Computed values

| formula | case | functional | remark | binding energy (positive if bound) relative to interstitial F 6.4 Å into the amorphous SiO2 (Fermi level at the VBM of Si) [eV] | binding energy (positive if bound) relative to interstitial F 6.4 Å into the amorphous SiO2 (Fermi level at mid-gap of Si) [eV] |
|---|---|---|---|---|---|
| Si dangling bond (backed by three O) with added F near the interface of SiO2 on Si(001) (model 4) | 3.3 Å into the amorphous SiO2 from interface 1 | DFT-r2SCAN | one site in one model; its depth differs with its charge; the site was built around H, so may be tight; a lower structure may be missing; not checked against measurements | 3.96 | 3.96 |